First-principles data

Within PBEsol, a two-dimensional (2D) nanosheet of HfNbS₄ (uniaxial ε = -1.2% along the shortest lattice translation) is found to have a vacuum work function of 5.46 eV.
Within PET-OMat-S (machine-learned potential), Na₂PtI₆ (space group Fm3̄m) is found to have a softest optical mode frequency at q = 0 (negative if unstable) of -68.01 1/cm.
Sc3GaN4 (space group R-3m) was studied in PBEsol, where its calculated minimum vertical band gap equals 1.030 eV.
PbSnO₂ (space group P4mm) was studied in LDA, where its calculated E_g equals 0.69 eV.
Fe₂PtNi (space group Pmm2) (ε_biax = -1.5% in the (010) plane) was studied in PBEsol, where its net magnetic moment μ equals 1.53 μB/atom.
TiSn₃S₅Se₃ (space group P3m1) was studied in PBE+D3(BJ), where its a equals 3.657 Å, its cell length c equals 23.46 Å, its density equals 4.897 g/cc, its ⟨d_NN⟩ equals 2.576 Å, its shortest center-to-vertex distance in the Sn coordination polyhedron equals 2.577 Å and its distance from tin to the furthest atom in its first coordination sphere equals 2.677 Å.
When Al (A1 (fcc), Fm-3m) is measured, the shear modulus is 27.2 GPa (polycrystal). When Al (Fm-3m) is measured, the Young's modulus is 71 GPa (350 K). hcp Al (space group P6₃/mmc) was studied in PBE, where its N(E) within ~0.2 eV of E_F equals 0.413 states/eV per atom, its Fermi velocity averaged over the Fermi surface equals 15.15 10⁵ m/s, its G_H equals 20.20 GPa, its Hill Young's modulus E_H equals 55.61 GPa, its elastic modulus C11 equals 113.8 GPa and its elastic modulus C12 equals 59.08 GPa.
Within r2SCAN, Mg₃Zn₃S₅Se (space group P3m1) ([112̄0] axis strained by -2.25%, remaining dimensions unchanged) is found to have an average electron effective mass of 0.23 m_e.
Mg₅CdO₆ (space group C2/m) (ε_biax = -0.75% in the (001) plane) was studied in PBEsol, where its distance from cadmium to the furthest atom in its first coordination sphere equals 2.280 Å and its strain perpendicular to the (001) plane equals 0.388 %.
W₂Mo₂Te₅SSe₂ (space group Cm) (ε_biax = -2.4% in the (100) plane) was studied in rVV10 (remark: doubtful), where its average electron effective mass equals 0.49 m_e.
SiGe (space group Imm2) was studied in Tersoff (force field), where its G_H equals 56.19 GPa and its Hill Young's modulus E_H equals 138.5 GPa.
Within TASK, InB₂N₃ (space group P3m1) (uniaxial strain ε = -3.6% along [0001]) is found to have a calculated E_g of 1.01 eV.